First-principles data

Crystal & Space group & System & Functional & Theoretical bandgap energy [eV] \\
\hline
V2W2O11 & P-1 & no spin & r2SCAN+U+rVV10 & 1.56 \\
PbMg$_{4}$O$_{5}$ & I4/m & - & DFT-HSE06 & 2.87 \\
europium(II) bromide & Pa$\bar{3}$ & - & DFT-HSE06 & 3.38 \\
CsRb(SH)(SeH) & P2$_{1}$ & - & DFT-HSE06 & 4.06 \\